Simulation summary

Q: What does DFT (PBEsol) give for NaLi5P2 [P3m1]?
A: The atomic volume is 16.1 Å³/atom.

Q: What does MACE-MPA-0 (machine-learned potential) give for AlInC3N6 [R3c]?
A: The softest optical mode frequency at q = 0 (negative if unstable) is 73.88 1/cm.

Task: estimate the DFT (LDA) result for Nb2O5 (niobia) [Pbam].
Answer: calculated E_g 2.55 eV
In experiments on Nb2O5 (amorphous), the band gap is 3.4 eV.

Q: What does DFT (PBEsol) give for ZrCr3N4 [Cmmm] (at a pressure of 9 GPa)?
A: The electronic density of states near the Fermi level (within about 0.2 eV) is 0.623 states/eV per atom, the spin polarization around the Fermi energy is 49.51 % and the maximum local spin moment is 2.376 μB.